Sb6Se4Te5 (C2/m, monoclinic)
functional: LDA
theoretical energy gap: 0.0 eV

Pb4CdS3Se2 (R3m, rhombohedral), (11-20) facet, film thickness 6.2 Å
functional: HISS
remark: doubtful: the cell's symmetry or starting geometry may have kept it from a lower structure
theoretical energy gap: 1.3 eV

Hf4GeSi (I422)
functional: v2-sregTM
theoretical energy gap: 0.0 eV

LaScSe2, (11-20) film, about 12 Å thick (on the ordered crystal's own axes)
functional: HSE06
theoretical energy gap: 0.0 eV

TiMo2 (P-3m1)
functional: HSE03
theoretical energy gap: 0.0 eV

Li2BaSiTe4 (I-42m, tetragonal)
functional: HSEsol
theoretical energy gap: 1.3 eV

C49 zirconium disilicide
functional: GGA-PBEsol
theoretical energy gap: 0.0 eV
experiment: band gap 0 eV (metallic, no gap)

anatase-type zirconia (I41/amd, tetragonal)
functional: GGA-PBEsol
theoretical energy gap: 3.9 eV
experiment: ZrO2 (phase not stated): band gap 5.7 eV (approximate)

LuZnPO (C2/m, monoclinic)
functional: HSE06
theoretical energy gap: 1.8 eV

Ba3HfTiMnO9 (P3m1, trigonal)
functional: DD-r2SCANH
theoretical energy gap: 3.4 eV

Li2MgIn (Fm-3m, cubic)
functional: HSE12s+SOC
theoretical energy gap: 0.0 eV

copper thiophosphate (Cu3PS4) (P-43m, cubic)
functional: r²SCAN
remark: doubtful: the gap is so narrow that the bands may be crossed or inverted
theoretical energy gap: 0.1 eV

TiMoSi4 (C2/m, monoclinic), (001) facet, film thickness 14.1 Å
functional: HSE06
theoretical energy gap: 0.0 eV

Pt5Ni, (010) slab, thickness ≈ 12 Å, Ir substituted for the outermost Pt
functional: r²SCAN
theoretical energy gap: 0.0 eV

ScZrIrAg (F-43m), (110) surface, 9.3 Å film
functional: HSE06
theoretical energy gap: 0.0 eV

ScGeBiTe4 (R3m, rhombohedral)
functional: HSE06
theoretical energy gap: 1.1 eV